First-principles data

formula, case, method, remark, mean static relative permittivity at constant strain, "ε⊥ at constant strain (long axis ∥ film normal, twofold axis in the film plane)", orientationally averaged ε∞, smallest principal component of the clamped static dielectric tensor, intermediate principal component of the static permittivity tensor (clamped), highest principal static relative permittivity at constant strain
P21/c monoclinic phase of HfO2 with Sr dopants at 3.12% of cation sites and charge-neutralizing O vacancies at 1.56% of sites, "clamped to the polar phase's (001) plane at -1% biaxial strain, in its own lowest orientation, one quasi-random Hf31SrO63 cell", r²SCAN+rVV10, not checked against measurements, 17.0, 14.7, 4.56, 14.3, 18.0, 18.6